DFT results

crystal; symmetry; system; method; remark; result
β-Si3N4; -; Sc substitutional on Si (Sc_Si), atoms exchanged with reservoirs of the pure elements; r2SCAN with HSE06 band edges; "not converged with the cell's size; not checked against measurements"; "midgap formation energy 0.06 eV; most stable charge state with the Fermi level at midgap -1 e"
zinc-blende GeSi; -; Au substitutional on Si (Au_Si), atoms exchanged with reservoirs of the pure elements; r2SCAN with HSE06 band edges; not checked against measurements; "midgap formation energy 1.61 eV; most stable charge state with the Fermi level at midgap 0.00 e"
zinc indium gallium oxide (ZnInGaO4); #160; Nb substitutional on Ga (Nb_Ga), atoms exchanged with reservoirs of the pure elements; rev-vdW-DF2 with HSE06 band edges; not checked against measurements; "midgap formation energy -3.13 eV; most stable charge state with the Fermi level at midgap 2 e"
alpha-SnO; #129; Ta substitutional on Sn (Ta_Sn), atoms exchanged with reservoirs of the pure elements; r2SCAN+rVV10 with HSE06 band edges; "an unsure finite-size correction; not checked against measurements"; "midgap formation energy -0.26 eV; most stable charge state with the Fermi level at midgap 2 e"
monoclinic As2Se3; #14; Hf substitutional on As (Hf_As), 4e site, 3 × Se at avg. 2.42 Å, all Δμ = 0 vs. the pure elements; rev-vdW-DF2 with HSE06 band edges; not checked against measurements; "midgap formation energy -1.97 eV; most stable charge state with the Fermi level at midgap 1 e"
zinc-blende InP; #216; C substitutional on In (C_In), atoms exchanged with reservoirs of the pure elements; HSE; not checked against measurements; "midgap formation energy 4.85 eV; most stable charge state with the Fermi level at midgap 1 e; formation energy (charge +1, Fermi level at VBM) 4.14 eV; formation energy (charge 0, Fermi level at VBM) 5.17 eV; formation energy (charge -1, Fermi level at VBM) 6.49 eV"
Ge-I; -; Au at a substitutional site (Au_Ge), atoms exchanged with reservoirs of the pure elements; rev-vdW-DF2 with HSE06 band edges; "an unsure finite-size correction; not checked against measurements"; "midgap formation energy 1.04 eV; most stable charge state with the Fermi level at midgap -1 e"
2H-WSe2; #194; Ag interstitial (Ag_i), atoms exchanged with reservoirs of the pure elements; HSE; "a lower state may be missing; not checked against measurements"; "midgap formation energy 2.18 eV; most stable charge state with the Fermi level at midgap 1 e; formation energy (charge +1, Fermi level at VBM) 1.43 eV; formation energy (charge 0, Fermi level at VBM) 2.78 eV"
1T-HfS2; #164; C interstitial (C_i), atoms exchanged with reservoirs of the pure elements; HSE; "a lower state may be missing; not checked against measurements"; "midgap formation energy 4.20 eV; most stable charge state with the Fermi level at midgap 0.00 e; formation energy (charge +4, Fermi level at VBM) 1.85 eV; formation energy (charge +3, Fermi level at VBM) 2.28 eV; formation energy (charge 0, Fermi level at VBM) 4.20 eV; formation energy (charge -1, Fermi level at VBM) 5.13 eV"
beta-Ga2O3; C2/m; Nb on Ga's site, on the 4i site with 6 O neighbours at a mean 2.00 Å, with the pure elements as reservoirs; rev-vdW-DF2 with HSE06 band edges; "a lower state may be missing; not checked against measurements"; "midgap formation energy -2.88 eV; most stable charge state with the Fermi level at midgap 2 e"
In4AsP3; #215; N substitutional on P (N_P), ordered structure, atoms exchanged with the bulk elements; rev-vdW-DF2 with HSE06 band edges; not checked against measurements; "midgap formation energy 1.06 eV; most stable charge state with the Fermi level at midgap 0.00 e"
MgO; Fm-3m; Ti on Mg's site, with the pure elements as reservoirs; r2SCAN with HSE06 band edges; not checked against measurements; "midgap formation energy -0.08 eV; most stable charge state with the Fermi level at midgap 2 e"
rhombohedral AlF3; -; Co substitutional on Al (Co_Al), atoms exchanged with reservoirs of the pure elements; HSE; "a hybrid suits this metal reservoir poorly; not checked against measurements"; "midgap formation energy 5.74 eV; most stable charge state with the Fermi level at midgap -1 e; formation energy (charge +1, Fermi level at VBM) 5.08 eV; formation energy (charge 0, Fermi level at VBM) 6.12 eV; formation energy (charge -1, Fermi level at VBM) 11.00 eV"
polar orthorhombic ZrO2; -; Ru substitutional on Zr (Ru_Zr), atoms exchanged with reservoirs of the pure elements; r2SCAN with HSE06 band edges; not checked against measurements; "midgap formation energy 9.06 eV; most stable charge state with the Fermi level at midgap 0.00 e"
Al7BN8; #8; Sb substitutional on Al (Sb_Al), ordered alloy, Wyckoff 4b, NN: 4 N, d_avg = 1.90 Å, Δμ_i = 0 vs. pure elements; HSE; not checked against measurements; "midgap formation energy 5.96 eV; most stable charge state with the Fermi level at midgap 2 e; formation energy (charge +2, Fermi level at VBM) 0.91 eV; formation energy (charge +1, Fermi level at VBM) 3.67 eV; formation energy (charge 0, Fermi level at VBM) 6.45 eV; formation energy (charge -2, Fermi level at VBM) 15.29 eV"
rutile TiO2; #136; K interstitial (K_i), atoms exchanged with reservoirs of the pure elements; r2SCAN with HSE06 band edges; "a lower state may be missing; not checked against measurements"; "midgap formation energy 2.02 eV; most stable charge state with the Fermi level at midgap 1 e"
bixbyite In2O3; -; Nb substitutional on In (Nb_In), 24d site, coordinated by 6 O at 2.19 Å on average, elemental reservoirs; r2SCAN with HSE06 band edges; not checked against measurements; "midgap formation energy -5.64 eV; most stable charge state with the Fermi level at midgap 2 e"
cubic dysprosia; -; Si dopant on a Dy site, Wyckoff 24d, CN = 6 (O), d_avg = 2.28 Å, μi = μi(elemental phase); rev-vdW-DF2 with HSE06 band edges; "the guest's 4f shell is frozen; not checked against measurements"; "midgap formation energy 2.94 eV; most stable charge state with the Fermi level at midgap 1 e"
CuAu-ordered GaAlAs2; #115; W interstitial (W_i), ordered structure, atoms exchanged with the bulk elements; rev-vdW-DF2 with HSE06 band edges; "a lower state may be missing; not checked against measurements"; "midgap formation energy 4.52 eV; most stable charge state with the Fermi level at midgap 0.00 e"
ZB GaAs; -; Cd substitutional on Ga (Cd_Ga), atoms exchanged with reservoirs of the pure elements; r2SCAN with HSE06 band edges; not checked against measurements; "midgap formation energy 0.90 eV; most stable charge state with the Fermi level at midgap -1 e"
2H-MoTe2; P63/mmc; Hf on Mo's site, with the pure elements as reservoirs; rev-vdW-DF2 with HSE06 band edges; not checked against measurements; "midgap formation energy -0.88 eV; most stable charge state with the Fermi level at midgap -2 e"
sinoite (Si2ON2); -; K interstitial (K_i), atoms exchanged with reservoirs of the pure elements; r2SCAN with HSE06 band edges; "a lower state may be missing; not checked against measurements"; "midgap formation energy 0.13 eV; most stable charge state with the Fermi level at midgap 1 e"
FeSi-type RuSi; P213; Br on Si's site, with the pure elements as reservoirs; r2SCAN with HSE06 band edges; "an unsure finite-size correction; not checked against measurements"; "midgap formation energy 5.30 eV; most stable charge state with the Fermi level at midgap 1 e"
cubic ZnSe; -; Ta interstitial (Ta_i), atoms exchanged with reservoirs of the pure elements; r2SCAN with HSE06 band edges; "a lower state may be missing; not checked against measurements"; "midgap formation energy 3.61 eV; most stable charge state with the Fermi level at midgap 2 e"